{"compound": "WRu3", "space_group": "P63/mmc", "method": "PBEsol+DMFT", "maximum dynamically screened moment of a d shell in the paramagnetic state [μ_B]": 0.088, "max. d-shell μ_inst [μ_B]": 1.547, "QP mass enhancement": 1.141}
{"compound": "Ta2Nb", "space_group": "Fd-3m", "method": "PBEsol+DMFT", "maximum dynamically screened moment of a d shell in the paramagnetic state [μ_B]": 0.103, "max. d-shell μ_inst [μ_B]": 1.758, "QP mass enhancement": 1.045}
{"compound": "Sn2PtPdS8", "space_group": "P-1", "system": "biaxially strained by +2.4% in the (100) plane", "method": "PBEsol+DMFT", "maximum dynamically screened moment of a d shell in the paramagnetic state [μ_B]": 0.020, "max. d-shell μ_inst [μ_B]": 0.988}
{"compound": "V3S2", "space_group": "I4/mmm", "method": "PBEsol+DMFT", "maximum dynamically screened moment of a d shell in the paramagnetic state [μ_B]": 0.200, "max. d-shell μ_inst [μ_B]": 1.853, "QP mass enhancement": 1.272}
{"compound": "CuMgF4", "space_group": "P21/c", "method": "PBEsol+DMFT", "maximum dynamically screened moment of a d shell in the paramagnetic state [μ_B]": 0.971, "max. d-shell μ_inst [μ_B]": 0.987}
{"compound": "InAu2Pd", "space_group": "Fm-3m", "method": "PBEsol+DMFT", "maximum dynamically screened moment of a d shell in the paramagnetic state [μ_B]": 0.015, "max. d-shell μ_inst [μ_B]": 0.650, "QP mass enhancement": 1.012}
{"compound": "TiF2", "space_group": "R3m", "method": "PBEsol+DMFT", "maximum dynamically screened moment of a d shell in the paramagnetic state [μ_B]": 0.018, "max. d-shell μ_inst [μ_B]": 1.418}
{"compound": "RuTi2Ta2", "space_group": "I4/mmm", "method": "PBEsol+DMFT", "maximum dynamically screened moment of a d shell in the paramagnetic state [μ_B]": 0.241, "max. d-shell μ_inst [μ_B]": 1.656, "QP mass enhancement": 1.166}
{"compound": "antiperovskite PtMn3N", "space_group": "Pm-3m", "method": "PBEsol+DMFT", "remark": "not the ground state", "maximum dynamically screened moment of a d shell in the paramagnetic state [μ_B]": 3.559, "max. d-shell μ_inst [μ_B]": 3.732}
{"compound": "RuTa3", "space_group": "P4/mmm", "method": "PBEsol+DMFT", "maximum dynamically screened moment of a d shell in the paramagnetic state [μ_B]": 0.080, "max. d-shell μ_inst [μ_B]": 1.504, "QP mass enhancement": 1.035}
{"compound": "SnPdCa", "space_group": "P4/nmm", "system": "fixed CaNiSn cell", "method": "PBEsol+DMFT", "maximum dynamically screened moment of a d shell in the paramagnetic state [μ_B]": 0.010, "max. d-shell μ_inst [μ_B]": 0.641, "QP mass enhancement": 1.007}
{"compound": "NbTiC2", "space_group": "R-3m", "method": "PBEsol+DMFT", "maximum dynamically screened moment of a d shell in the paramagnetic state [μ_B]": 0.058, "max. d-shell μ_inst [μ_B]": 1.646, "QP mass enhancement": 1.058}
{"compound": "MoSeTe", "space_group": "P-3m1", "method": "PBEsol+DMFT", "maximum dynamically screened moment of a d shell in the paramagnetic state [μ_B]": 0.266, "max. d-shell μ_inst [μ_B]": 1.875, "QP mass enhancement": 1.173}
{"compound": "CuPt2NiCo2", "space_group": "I4/mmm", "method": "PBEsol+DMFT", "maximum dynamically screened moment of a d shell in the paramagnetic state [μ_B]": 1.384, "max. d-shell μ_inst [μ_B]": 1.823, "QP mass enhancement": 3.037}
{"compound": "NbTiSc2Ge2", "space_group": "P-4m2", "method": "PBEsol+DMFT", "maximum dynamically screened moment of a d shell in the paramagnetic state [μ_B]": 0.149, "max. d-shell μ_inst [μ_B]": 1.743, "QP mass enhancement": 1.062}
{"compound": "NiTaAs", "space_group": "P63/mmc", "method": "PBEsol+DMFT", "maximum dynamically screened moment of a d shell in the paramagnetic state [μ_B]": 0.036, "max. d-shell μ_inst [μ_B]": 0.957, "QP mass enhancement": 1.047}
{"compound": "V2Nb", "space_group": "Fd-3m", "method": "PBEsol+DMFT", "maximum dynamically screened moment of a d shell in the paramagnetic state [μ_B]": 0.215, "max. d-shell μ_inst [μ_B]": 1.893, "QP mass enhancement": 1.204}
{"compound": "V2TaC", "space_group": "Cmcm", "method": "PBEsol+DMFT", "maximum dynamically screened moment of a d shell in the paramagnetic state [μ_B]": 0.051, "max. d-shell μ_inst [μ_B]": 1.774, "QP mass enhancement": 1.165}
{"compound": "Al4NbZr", "space_group": "P6/mmm", "method": "PBEsol+DMFT", "maximum dynamically screened moment of a d shell in the paramagnetic state [μ_B]": 0.499, "max. d-shell μ_inst [μ_B]": 1.814, "QP mass enhancement": 1.263}
{"compound": "2-MnP4", "method": "PBEsol+DMFT", "maximum dynamically screened moment of a d shell in the paramagnetic state [μ_B]": 0.074, "max. d-shell μ_inst [μ_B]": 1.676}
{"compound": "LiMnCl6", "space_group": "C2/m", "method": "PBEsol+DMFT", "maximum dynamically screened moment of a d shell in the paramagnetic state [μ_B]": 3.164, "max. d-shell μ_inst [μ_B]": 3.402}
{"compound": "ScCo2Sn", "space_group": "Fm-3m", "system": "+1.5% biaxial strain in the (001) plane", "method": "PBEsol+DMFT", "maximum dynamically screened moment of a d shell in the paramagnetic state [μ_B]": 0.510, "max. d-shell μ_inst [μ_B]": 1.446, "QP mass enhancement": 2.097}
{"compound": "Li3RhO4", "space_group": "Cmmm", "system": "-1% biaxial strain in the (010) plane", "method": "PBEsol+DMFT", "maximum dynamically screened moment of a d shell in the paramagnetic state [μ_B]": 1.048, "max. d-shell μ_inst [μ_B]": 1.677}
{"compound": "PdAuO2", "space_group": "P2/m", "method": "PBEsol+DMFT", "maximum dynamically screened moment of a d shell in the paramagnetic state [μ_B]": 0.041, "max. d-shell μ_inst [μ_B]": 0.860, "QP mass enhancement": 1.045}